DFT results

[r²SCAN with half a core hole] amorphous InGaZnO4, O atom (neighbours Ga at 1.92 Å (which has 4 O), Ga at 1.94 Å (4 O), Zn at 1.99 Å (5 O), In at 2.28 Å (6 O); 2.47 Å from the defect) at an O vacancy (charge +2; the missing O was bonded to 2 In and 1 Ga; nearest metals Ga at 2.4 Å, In at 2.5 Å, In at 2.5 Å, Ga at 3.0 Å and Zn at 3.1 Å) (remark: such values missed their lab check; a learned potential made the glass): shift of the onset of the O K-edge absorption (relative to the same atom without the defect) = -0.22 eV, shift of the centroid of the O K-edge absorption (relative to the same atom without the defect) = 0.15 eV